Computed values

GaInTi6 (Pm-3, no. 200), (321) surface plane; GGA-PBEsol; surface energy γ 2.08 J/m2
VTiLa2NaKO8 (P4mm, no. 99), (001) surface plane; r²SCAN; surface energy γ 0.21 J/m2
fcc Hg (Fm-3m, no. 225), (100) surface plane; r²SCAN (remark: perhaps lowered by a distortion); surface energy γ 0.19 J/m2
TlMg3Zn8Te12 (P1), (010) surface; r²SCAN (remark: may be polar); surface energy γ 0.36 J/m2
SnZnN2 (P-4m2, no. 115), (001) surface plane; r²SCAN; surface energy γ 1.78 J/m2
Ta4Ir4Sr7KO24 (P-4, no. 81), (111) surface plane; r²SCAN; surface energy γ 1.60 J/m2
CaB2C2 (I4/mcm, no. 140), (001) surface plane; r²SCAN (remark: may be polar); surface energy γ 1.88 J/m2
LaTi3NbN5 (Pmmn), (106) surface; r²SCAN; surface energy γ 1.22 J/m2